Calculated properties

Crystal & Space group & Case & Functional & Remark & Step-induced dipole moment μ per edge repeat (μ > 0 lowers the work function) [D] \\
\hline
RuAl & Pm-3m & step along [001] on the (110) surface, unreconstructed, one layer high, from the vicinal (320) surface with terraces 10.5 Å wide, lowest-energy edge termination in PBEsol at midway chemical potentials, whose least coordinated atom is Al with 8 neighbours, with 0.5 more Al atoms per period than the crystal and its terraces would have & RPBE on rescaled PBEsol geometries & such dipoles came out smaller than the few measured ones & 0.196 \\
CoSi2 & - & B step (close-packed, with a triangular microfacet) on the (111) surface, fluorite structure, unreconstructed, terrace ending in a whole Si-Co-Si layer, one layer high, from the vicinal (553) surface with terraces 14.1 Å wide, third lowest-energy edge termination in PBEsol at midway chemical potentials, whose least coordinated atom is Co with 4 neighbours, with 1 fewer Si atom per period than the crystal and its terraces would have & DFT-PBEsol & such dipoles came out smaller than the few measured ones & 0.463 \\
Mo & Im-3m & surface step with line direction [-111] on the (211) plane, unreconstructed, monatomic step, from vicinal (523), terrace width 11.1 Å & RPBE on rescaled PBEsol geometries & such dipoles came out smaller than the few measured ones & -0.049 \\
NiSi2 & - & B step edge (close-packed, triangular microfacet) on the (111) face, CaF2-type, no reconstruction, vicinal (331) with 7.7 Å wide terraces ending in a complete Si-Ni-Si trilayer, step one trilayer high, lowest-energy edge (PBEsol, mid-range μ), stoichiometric, minimum edge CN = 6 on Ni & RPBE on rescaled PBEsol geometries & such dipoles came out smaller than the few measured ones & -0.094 \\
AlNi & Pm-3m & surface step running in the [010] direction on the (100) facet with aluminum termination, unreconstructed single-layer step, vicinal (501) surface, terrace width 14.3 Å, second most stable edge termination in PBEsol at mid-range chemical potentials, lowest-coordinated atom Al (CN 6), 0.5 excess Al atoms per period relative to bulk and terraces & r²SCAN+rVV10 on rescaled PBEsol geometries & such dipoles came out smaller than the few measured ones & -0.104 \\
Rh & Fm-3m & B step (close-packed, with a triangular microfacet) on the (111) surface, unreconstructed, one layer high, from the vicinal (553) surface with terraces 10.0 Å wide & RPBE on rescaled PBEsol geometries & such dipoles came out smaller than the few measured ones & 0.187 \\
Ru & P6_3/mmc & surface step with line direction [-12-10] on the (10-10) plane, single-height step modelled by the stepped (30-31) surface without reconstruction, terraces 12.7 Å across ending in two closely spaced planes, edge termination ranked second in stability by PBEsol, whose most undercoordinated atom is 6-coordinate Ru & RPBE on rescaled PBEsol geometries & such dipoles came out smaller than the few measured ones & 0.286 \\